| Compound | Space group | Case | Method | net Bader charge on Si in the ground state [e] |
|---|---|---|---|---|
| monoclinic HfO2 | P21/c | Zr incorporated on the Hf sublattice neighboring Si incorporated on the Hf sublattice, charge 0, atom: Si with 4 O at 1.64 to 1.73 Å, part of the defect | r2SCAN | 3.16 |